DFT results

When ordered PbS0.5Se0.5 (P4/mmm) is calculated with revPBE (remark: doubtful: it includes the strain energy of another functional's geometry), the ΔEf is -0.58 eV/atom. We ran rSCAN on SnCd6Sb (P4/mmm) and found that its ΔEf is 0.11 eV/atom. We ran PET-OMAD-S (machine-learned potential) on In3AlGaSb5 (Cm) and found that its ΔEf is -0.09 eV/atom. We ran r²SCAN on SiGeO4 (Pnc2) and found that its ΔEf is -2.32 eV/atom.